First-principles data

- AlCdAsS (Pmn2_1): r²SCAN formation enthalpy -0.8 eV per atom